Calculated properties

[r2SCAN] AsGePt5 (space group P4/mmm): cell volume per atom = 16.0 Å3/atom
[r²SCAN+rVV10] AcAtS (space group R-3m): electron DOS mass mde = 3.3 m_e, effective density of states for electrons at T = 300 K = 1.5e+20 cm^-3, CB1–CB2 separation = 0.93 eV, hole effective mass = 0.93 m_e, hole density-of-states effective mass = 0.96 m_e, 300 K effective density of valence-band states NV = 2.3e+19 cm^-3
[r²SCAN+rVV10] Cl8Na2NpSr (space group P2/m): ΔEf = -2.32 eV atom⁻¹
[r²SCAN+rVV10 shifted to the HSE06 gap] C30H22Cl6N6Pd (space group P-1): computed onset–gap separation (E_onset − E_gap) = 0.04 eV, absorption threshold for vertical transitions at α = 10 μm⁻¹ = 2.53 eV, α at 589 nm (direct transitions only) = 0.00 per μm, theoretical maximum power conversion efficiency of a 0.5 μm thick solar cell from direct absorption = 12.3 %
[r2SCAN] Ga5V2 (space group P4/mbm): avg. Bader vol. (V) = 11.4 Å³, avg. Bader vol. (Ga) = 17.1 Å³
[r²SCAN+U+rVV10] BeCrF6Sn (space group P1): avg. Bader vol. (Be) = 1.3 Å³, avg. Bader vol. (Cr) = 11.2 Å³, avg. Bader vol. (Sn) = 21.9 Å³, avg. Bader vol. (F) = 14.7 Å³
[r2SCAN] FeInPt6 (space group P4/mmm): K0 = 232 GPa
[r2SCAN] MgPtZn4 (space group P6/mmm): shortest Zn–Zn bond length = 2.50 Å, NN Mg–Pt separation = 2.70 Å